## (NH4)2Zn(H2P2O7)2·2H2O in P-1, triclinic
DFT-HSE06 results
calculated energy band gap: 7.18 eV

## MoPd6Sn in P4/mmm, tetragonal
DFT-r2SCAN results
Mo-projected spin moment magnitude from a calculation with spin-orbit coupling: 1.27 μB
total spin magnetic moment with spin-orbit coupling: 1.71 μB per formula unit

## MnCoSi2 in P4/mmm, tetragonal
DFT-r2SCAN results
plasma energy ħω_p: 4.03 eV
vF,rms: 6.55 ×10⁵ m/s
resistivity–mean free path product (ρλ): 20.5 ×10⁻¹⁶ Ω m²
lowest Drude plasma frequency: 3.82 eV
Drude plasma energy (maximum over directions): 4.42 eV
best-axis ρλ: 16.2 ×10⁻¹⁶ Ω m²

## CoRh2Pt9 in P4/mmm
DFT-r2SCAN results
3d orbital population per Co atom (occupied states): 7.5
band center ε_3d − EF of occupied Co states: -2.83 eV
4d orbital population per Rh atom (occupied states): 8.2
band center ε_4d − EF of occupied Rh states: -2.62 eV
5d orbital population per Pt atom (occupied states): 8.9
band center ε_5d − EF of occupied Pt states: -3.64 eV